DFT results

[GGA-PBEsol] Ni2CuAl4 (space group R-3m): minimum optical phonon frequency ω_min at the Γ point (imaginary modes negative) = 135.8 cm-1
[r²SCAN] FeCo9Pd2 (space group P3m1): minimum optical phonon frequency ω_min at the Γ point (imaginary modes negative) = -37.63 cm-1
[GGA-PBEsol] CsScTe2 (space group Ama2): minimum optical phonon frequency ω_min at the Γ point (imaginary modes negative) = 22.52 cm-1
[PET-OMAD-S (machine-learned potential)] Sc3Sb2Se (space group No. 71): minimum optical phonon frequency ω_min at the Γ point (imaginary modes negative) = 57.36 cm-1
[MACE-MPA-0 (machine-learned potential)] CsGeSbCl6 (space group No. 149): minimum optical phonon frequency ω_min at the Γ point (imaginary modes negative) = -101.8 cm-1
[vdW-DF3-opt2] LiCuSe (space group No. 194): minimum optical phonon frequency ω_min at the Γ point (imaginary modes negative) = -65.57 cm-1
[MACE-MPA-0 (machine-learned potential)] Nb8Re (space group No. 139): minimum optical phonon frequency ω_min at the Γ point (imaginary modes negative) = 106.8 cm-1
[PET-MAD-S 1.6 (machine-learned potential)] Ba3Ag2Bi4 (space group No. 12): minimum optical phonon frequency ω_min at the Γ point (imaginary modes negative) = 31.86 cm-1